{"formula": "rhombohedral LaGaO3", "case": "P on the O site, P doping level: 4.17%", "xc": "DD-RSH-CAM", "calculated widest gap near the Fermi level [eV]": 2.137, "net spin moment of the cell [μB]": 1, "largest spin moment on one atom [μB]": 0.334, "measured": "undoped LaGaO3 (orthorhombic perovskite, Pnma): band gap = 4.4 eV"}
{"formula": "orthorhombic Hg2ZnO3 (mercury zinc oxide)", "sg": "Cmc21", "case": "(100) surface, t_film = 15.8 Å", "xc": "HSE06", "calculated band gap [eV]": 0.9}
{"formula": "bcc Ta", "case": "(001) surface, t_film = 8.2 Å", "xc": "HSE06", "density of states within about 0.2 eV of the Fermi level [states/eV per atom]": 0.634}
{"formula": "tetragonal PtCu intermetallic", "sg": "I41/amd", "xc": "WC", "calculated band gap [eV]": 0.0}
{"formula": "monoclinic Nb2WSi4Ge2", "sg": "C2", "xc": "r²SCAN", "formation energy [eV per atom]": -0.3}
{"formula": "tetragonal Ti2Co2Pd intermetallic", "sg": "P4/mbm", "case": "(100) surface, t_film = 6.7 Å", "xc": "BEEF-vdW", "density of states within about 0.2 eV of the Fermi level [states/eV per atom]": 0.943}
{"formula": "LaAg5F8", "sg": "I-4m2", "xc": "LDA", "remark": "doubtful: it includes the strain energy of another functional's geometry", "formation energy [eV per atom]": -1.9}
{"formula": "hexagonal Zn3S2Se", "sg": "P63mc", "xc": "r²SCAN+SOC", "calculated widest gap near the Fermi level [eV]": 2.075, "calculated gap between filled and empty levels [eV]": 2.075}